transition state of the gas-phase oxidative addition Ir(acac)(CO)2 + SiH2Cl2 → Ir(SiH2Cl)(acac)Cl(CO)2, singlet path; acac: acetylacetonate
functional: ωB97X-D3(BJ)
abs(ν_imag): 74 cm-1
q_Hirshfeld (first reactant fragment): 0.36 e

fluorosilicate glass (SiOF) with 7% F (modelled as Si36F8O68), reaction Si-F + NH3 → Si-NH2 + HF of one molecule with one Si-F bond, lowest found in a search over such bonds
functional: PBE0-D3(BJ) on r²SCAN+rVV10 geometries
remark: the same calculation in r2SCAN+rVV10 missed its lab check on reaction energies; the glass is a bond-switching model
reaction energy (relative to the gas-phase molecule and pristine glass, by-product in the gas phase, negative if exothermic): 0.59 eV

interstitial H near the interfaces of ZrO2 over SiO2 on Si(001), depth 6.5 Å in Si at interface 1 (top (001) Si face against SiO2), bonded to 2 Si in charge state +1 and to 1 Si in charge state -1
functional: HISS
remark: one site in one model; a metastable level in HSE06; its depth differs with its charge; the same calculation in HSE06 missed its lab check
thermodynamic charge-state transition energy (+1/0) from the top of the silicon valence band: 1.17 eV

Pt(CH3)2(CO)2* → Pt(CH3)(CO)2* + CH3* step on the Si-terminated PtSi(011) surface, indexed with b < a < c
functional: rev-vdW-DF2
remark: it probably has a faster way to split
d_TS(Pt-C), breaking bond: 2.28 Å
absolute value of the transition-state imaginary frequency, frozen slab: 121 cm-1
Q_ads^TS (Bader, net): -1.00 e
ZPE difference between transition state and initial state: -0.02 eV

crystalline InGaZnO4 (R3m) at a substitutional Hf doping level of 3.1×10²¹/cm³ (Ga-site fraction 25%), crystal with Ga and Zn in separate layers, periodic array of neutral dopants, at the undoped r2SCAN lattice, site symmetry 3m
functional: DFT-r2SCAN
remark: not checked against measurements
mean radius R_1 of the first coordination shell of Hf: 1.991 Å
length of the shortest bond to hafnium: 1.959 Å
maximum nearest-neighbour distance of Hf: 2.050 Å
Hf displacement from the substitutional site: 0.02 Å
mean bond distance between the atom to be replaced and its first neighbours in the perfect host crystal: 1.932 Å

gas-phase dissociative electron attachment e⁻ + SnCl2(NEt2) → SnCl2⁻ + NEt2
functional: r²SCAN-D4//ωB97X-D3(BJ)
remark: not checked against measurements
thermochemical onset at 0 K: -0.58 eV

a free-standing (210) film of 5 cation layers cut from antipolar orthorhombic (Pbca) ZrO2, indexed on a 10.1 × 5.3 × 5.1 Å cell, bare
functional: r²SCAN+rVV10
remark: this method missed its lab check
percent change in the distance between cation planes 1 and 2 with respect to the bulk (counting from the side with the higher vacuum level): -9.9 %
percent change in the distance between cation planes 2 and 3 with respect to the bulk (counting from the side with the higher vacuum level): 3.4 %
percent change in the distance between cation planes 3 and 4 with respect to the bulk (counting from the side with the higher vacuum level): 5.9 %
percent change in the distance between cation planes 4 and 5 with respect to the bulk (counting from the side with the higher vacuum level): -15.9 %

amorphous HfO2 bearing 6.7 OH groups per square nanometer, N atom (in C8H25HfN4; bonded to 2 C and Hf; one of 2 alike) of reacted Hf(NMe2)4 (turned into C8H25HfN4 (with H from the slab, on Hf and O)), adsorbed at a surface density of 0.84 × 10¹⁴ per cm²
functional: HSE06 ΔSCF on r²SCAN+rVV10 geometries
remark: its lab check passed, but had no case like this; one small patch, and a learned potential made the glass; other products may be lower
E_B(N 1s) (adsorbate-free surface E_vac = 0, calibrated to one experimental line): 402.40 eV